Calculated properties

O_i near the a-HfO2/a-InGaZn4O7 interface, 0.3 Å into the amorphous HfO2 from interface 2, bonded to 1 O at charge +2, bonded to 1 Hf + 1 In + 1 Zn at charge -2, Fermi level at the VBM of amorphous InGaZn4O7, against O2 molecules by HISS (remark: one site in one model; includes a wider rearrangement of the stack; not converged with the cell's size; not checked against measurements) → E_form(q = -1) 3.67 eV, E_form(q = -2) 5.85 eV
W(110) (clean surface), O atom (in OH; bonded to H, and to 2 W of the surface; donating an H bond to O) of reacted BuPO3H2 (split into C4H10O2P (on W) and OH (on W)), coverage 0.67 per nm² by RPBE ΔSCF on r2SCAN+rVV10 geometries (remark: its lab check passed, but had no case like this; other products may be lower) → EB(O 1s) (EF = 0, calibrated to one experimental line) 531.41 eV